Simulation summary

r2SCAN+rVV10 gives GaEt3 adsorbed on bare In0.5Ga0.5As(110) (coverage 0.69 per nm², intact) (remark: the alloy is an ordered stand-in) a minimum Ga-As distance between adsorbate Ga and surface As of 2.60 angstrom and a maximum adsorption-induced Ga–C bond length change of 0.077 angstrom.